At the r²SCAN+U level, Mn$_{2}$MoO$_{5}$ (I4$_{1}$/amd) shows a volumetric mass density of 4.18 g cm⁻³ and a decomposition energy ΔE$_{d}$ (compound minus competing phases) of 111 meV per atom.
According to r²SCAN+rVV10, V$_{2}$AlAs$_{3}$ (Amm2) has a volumetric mass density of 5.29 g cm⁻³, an E$_{coh}$ per atom of 4.31 eV/atom and a DOS at the Fermi level of 0.297 per eV per atom.
At the r²SCAN+rVV10 level, MgZn$_{2}$Be$_{2}$Te$_{5}$ (P1) shows a volumetric mass density of 5.06 g cm⁻³, a decomposition energy ΔE$_{d}$ (compound minus competing phases) of 25 meV per atom and an E$_{coh}$ per atom of 3.13 eV/atom.
According to DFT (r2SCAN), NbVMn6 (P4/mmm) has a volumetric mass density of 6.66 g cm⁻³, a decomposition energy ΔE$_{d}$ (compound minus competing phases) of 54 meV per atom, an E$_{coh}$ per atom of 3.83 eV/atom and a DOS at the Fermi level of 0.80 per eV per atom.
According to DFT (r2SCAN), MnFePd$_{2}$ (P4/mmm) has a volumetric mass density of 9.32 g cm⁻³, a decomposition energy ΔE$_{d}$ (compound minus competing phases) of 91 meV per atom, an E$_{coh}$ per atom of 4.28 eV/atom and a DOS at the Fermi level of 0.57 per eV per atom.
At the DFT (r2SCAN) level, WCu (P2/m) shows a volumetric mass density of 14.90 g cm⁻³, a decomposition energy ΔE$_{d}$ (compound minus competing phases) of 59 meV per atom, an E$_{coh}$ per atom of 5.87 eV/atom and a DOS at the Fermi level of 0.35 per eV per atom.
At the r²SCAN+rVV10 level, ZnSeF$_{6}$ (P$\bar{3}$1c) shows a volumetric mass density of 3.88 g cm⁻³, a decomposition energy ΔE$_{d}$ (compound minus competing phases) of 13 meV per atom and an E$_{coh}$ per atom of 3.33 eV/atom.
At the DFT (r2SCAN) level, La$_{2}$CoTiAsN$_{3}$ (P4/nmm) shows a volumetric mass density of 6.69 g cm⁻³, a decomposition energy ΔE$_{d}$ (compound minus competing phases) of -98 meV per atom, an E$_{coh}$ per atom of 5.79 eV/atom and a DOS at the Fermi level of 0.14 per eV per atom.
According to r²SCAN+U, corundum-type In$_{2}$O$_{3}$ (R$\bar{3}$c) has a volumetric mass density of 7.23 g cm⁻³. In the lab, it shows a density of 7.311 g/cm³ (hexagonal).
At the DFT (r2SCAN) level, Y$_{2}$Mg$_{3}$P$_{4}$ (P2/m) shows a volumetric mass density of 3.25 g cm⁻³, a decomposition energy ΔE$_{d}$ (compound minus competing phases) of 60 meV per atom and an E$_{coh}$ per atom of 4.22 eV/atom.
According to r²SCAN+rVV10, Y$_{6}$S$_{11}$ (P2/c) has a volumetric mass density of 4.09 g cm⁻³ and an E$_{coh}$ per atom of 5.58 eV/atom.
At the DFT (r2SCAN) level, Ca$_{3}$Y$_{2}$P$_{4}$ (C2/c) shows a volumetric mass density of 3.07 g cm⁻³ and an E$_{coh}$ per atom of 4.54 eV/atom.
According to r²SCAN+rVV10, SiAs$_{2}$S$_{5}$ (P2$_{1}$/c) has a volumetric mass density of 2.90 g cm⁻³, a decomposition energy ΔE$_{d}$ (compound minus competing phases) of 4 meV per atom and an E$_{coh}$ per atom of 3.68 eV/atom.
At the DFT (r2SCAN) level, ZnTa$_{2}$O$_{5}$ (P1) shows a volumetric mass density of 7.61 g cm⁻³, a decomposition energy ΔE$_{d}$ (compound minus competing phases) of 39 meV per atom, an E$_{coh}$ per atom of 6.61 eV/atom and a DOS at the Fermi level of 0.05 per eV per atom.
According to DFT (r2SCAN), PdGeTeO$_{6}$ (P312) has a volumetric mass density of 6.50 g cm⁻³, a decomposition energy ΔE$_{d}$ (compound minus competing phases) of 30 meV per atom and an E$_{coh}$ per atom of 4.15 eV/atom.
According to r²SCAN+rVV10, Mn$_{2}$GeTaSe$_{6}$ (Pnma) has a volumetric mass density of 6.16 g cm⁻³, a decomposition energy ΔE$_{d}$ (compound minus competing phases) of 58 meV per atom, an E$_{coh}$ per atom of 4.24 eV/atom and a DOS at the Fermi level of 0.10 per eV per atom.
At the r²SCAN+U level, CaCu3Tc4O12 (Im-3) shows a volumetric mass density of 6.42 g cm⁻³ and a decomposition energy ΔE$_{d}$ (compound minus competing phases) of -16 meV per atom.
According to DFT (r2SCAN), Au2Si3Bi (Cmcm) has a volumetric mass density of 8.66 g cm⁻³, a decomposition energy ΔE$_{d}$ (compound minus competing phases) of 76 meV per atom, an E$_{coh}$ per atom of 3.79 eV/atom and a DOS at the Fermi level of 0.22 per eV per atom.
At the r²SCAN+rVV10 level, rhombohedral Bi$_{2}$Se$_{3}$ shows a volumetric mass density of 7.48 g cm⁻³, a decomposition energy ΔE$_{d}$ (compound minus competing phases) of -72 meV per atom and an E$_{coh}$ per atom of 3.08 eV/atom. In the lab, it shows a density of 7.27 g/cm³ (solid at its melting point) and a cohesive energy of 2.62 eV per atom (heats of formation).
At the r²SCAN+rVV10 level, PbBiFeMoO6F (Cc) shows a volumetric mass density of 7.43 g cm⁻³, a decomposition energy ΔE$_{d}$ (compound minus competing phases) of 236 meV per atom and an E$_{coh}$ per atom of 4.81 eV/atom.
At the r²SCAN+rVV10 level, CuSeS$_{3}$ (P2$_{1}$) shows a volumetric mass density of 3.78 g cm⁻³, a decomposition energy ΔE$_{d}$ (compound minus competing phases) of 174 meV per atom, an E$_{coh}$ per atom of 3.17 eV/atom and a DOS at the Fermi level of 0.23 per eV per atom.
According to DFT (r2SCAN), Ni$_{2}$Zn$_{2}$H (Cmce) has a volumetric mass density of 8.30 g cm⁻³, an E$_{coh}$ per atom of 3.00 eV/atom and a DOS at the Fermi level of 0.371 per eV per atom.
At the DFT (r2SCAN) level, TlPd2O3 (R-3m) shows a volumetric mass density of 8.16 g cm⁻³ and an E$_{coh}$ per atom of 3.72 eV/atom.
At the r²SCAN+rVV10 level, PtAlCrSe4 (P21/m) shows a volumetric mass density of 6.44 g cm⁻³, a decomposition energy ΔE$_{d}$ (compound minus competing phases) of 24 meV per atom and an E$_{coh}$ per atom of 4.26 eV/atom.
According to r²SCAN+rVV10, GeSb$_{6}$I$_{2}$ (P$\bar{3}$m1) has a volumetric mass density of 5.82 g cm⁻³, a decomposition energy ΔE$_{d}$ (compound minus competing phases) of 36 meV per atom, an E$_{coh}$ per atom of 2.71 eV/atom and a DOS at the Fermi level of 0.07 per eV per atom.
According to r²SCAN+U+rVV10, MnFeO$_{2}$(OH) (Pna2$_{1}$) has a volumetric mass density of 4.43 g cm⁻³ and a decomposition energy ΔE$_{d}$ (compound minus competing phases) of 66 meV per atom.
According to r²SCAN+U+rVV10, Ni$_{2}$Al$_{2}$O$_{5}$ (Pmma) has a volumetric mass density of 4.97 g cm⁻³ and a decomposition energy ΔE$_{d}$ (compound minus competing phases) of 23 meV per atom.
According to DFT (r2SCAN), V$_{3}$P (P4$_{2}$/n) (non-spin-polarized) has a volumetric mass density of 5.99 g cm⁻³, an E$_{coh}$ per atom of 5.09 eV/atom and a DOS at the Fermi level of 0.644 per eV per atom.
According to DFT (PBEsol), La$_{2}$BiCoTiN$_{3}$ (P4/nmm) has a volumetric mass density of 8.03 g cm⁻³, a decomposition energy ΔE$_{d}$ (compound minus competing phases) of -8 meV per atom and a DOS at the Fermi level of 0.31 per eV per atom.
According to r²SCAN+U, Ca$_{2}$TiVO$_{6}$ (P2$_{1}$/c) has a volumetric mass density of 4.16 g cm⁻³ and a decomposition energy ΔE$_{d}$ (compound minus competing phases) of 4 meV per atom.
At the r²SCAN+rVV10 level, Mg$_{5}$SiP$_{2}$ (P2$_{1}$/c) shows a volumetric mass density of 2.04 g cm⁻³, a decomposition energy ΔE$_{d}$ (compound minus competing phases) of 36 meV per atom and an E$_{coh}$ per atom of 3.17 eV/atom.
According to DFT (r2SCAN), Mg3ZnO4 (P-6m2) has a volumetric mass density of 3.79 g cm⁻³, a decomposition energy ΔE$_{d}$ (compound minus competing phases) of 61 meV per atom and an E$_{coh}$ per atom of 4.82 eV/atom.